DFT results

NbSe2, sheet by DFT (LDA) => density of states N(E) averaged over approximately EF ± 0.2 eV 0.891 states/eV per atom
Tl2TeCl6 in Fm-3m by GW (G₀W₀@PBE) => calculated energy band gap 3.32 eV
CaSrNCl in R3m by PBE+D3(BJ) (remark: doubtful: it includes the strain energy of another functional's geometry) => ΔEf -1.86 eV atom⁻¹
half-Heusler BiPtGd by DFT-PBE => cell volume per atom 26.1 Å³ per atom
MoSSe, freestanding sheet, two monolayers stacked with a 180° twist, selenium above sulfur by DFT-PBE (remark: doubtful) => valence band maximum below the vacuum level 6.01 eV
SnGeSi6 in P3m1, 2 + 2 superlattice by DFT-PBEsol => cell volume per atom 22.0 Å³ per atom
cubic perovskite TiBaO3 by GW (G₀W₀@PBE) => calculated energy band gap 3.04 eV; vs expt.: band gap 3.41 eV (thermal gap from high-temperature equilibrium conductivity (above 600 C), conductivity minimum vs PO2)
Ta2AgLiO6 in R-3, 2/2 superlattice by DFT-PBEsol => electron band mass 0.53 m_0
GeSb2S4, freestanding sheet by DFT-HSE06 (remark: doubtful) => electron affinity 4.79 eV
GaInYScN4 in R3m, 1/1 superlattice by DFT-PBEsol => theoretical density 6.562 g/cm3, average distance from each atom to its closest neighbor 2.249 angstrom, unit cell dimension a 3.243 angstrom, c lattice constant 31.20 angstrom, mean nearest-neighbour (NN) distance of indium for a coordination number of 6 2.322 angstrom, mean nearest-neighbour (NN) distance of yttrium for a coordination number of 6 2.349 angstrom
AlGaNP in Pm, 1 + 1 superlattice by DFT-PBE => cell volume per atom 15.7 Å³ per atom
Mo3Nb in P4/mmm by DFT-PBE => theoretical density 9.714 g/cm3, average distance from each atom to its closest neighbor 2.755 angstrom, unit cell dimension a 3.190 angstrom, c lattice constant 6.394 angstrom, mean nearest-neighbour (NN) distance of niobium for a coordination number of 8 2.785 angstrom
TlLuPI, freestanding sheet, two monolayers stacked with a 180° twist, thallium above lutetium by DFT-HSE06 (remark: doubtful: the run may have ended in a false, metastable or unconverged electronic or spin state) => calculated energy band gap 1.94 eV
NbTaZrHfSe8 in Pm, 2/2 superlattice by rev-vdW-DF2 => cell volume per atom 23.1 Å³ per atom
GaNb2C MAX phase in P63/mmc by PET-OMat-S (machine-learned potential) => cell volume per atom 14.8 Å³ per atom
PtClBr, freestanding sheet, bilayer, 0° twist, Br atop Br by PBE+D3(BJ) (remark: doubtful) => unit cell dimension a 3.867 angstrom, z_max − z_min of the atomic positions 7.632 angstrom